Calculated properties

At the r2SCAN level, CaLaRh2Al (Imm2) shows a real part of the relative permittivity at 633 nm of 0.53 and an ε_2 at 633 nm of 13.

According to r2SCAN+rVV10, Ba4Fe2S4I5 (#87) has a V_zz at the Ba nucleus of -3.86 ×10²¹ V/m², an asymmetry parameter of the electric field gradient at Ba of 0.55, a magnitude of C_Q(Ba) of 22.0 MHz, a max. NQR freq. (Ba) of 11.6 MHz, a V_zz at the Fe nucleus of 7.65 ×10²¹ V/m² and an asymmetry parameter of the electric field gradient at Fe of 0.54.